Calculated properties

- rhombohedral KNbO3 in R3m, +0.5% uniaxial strain along [11-20]: RPBE effective mass of electrons 0.72 m0
- α-GeTe in R3m: revPBE lowest optical phonon frequency at Γ (imaginary shown as negative) 121.8 cm⁻¹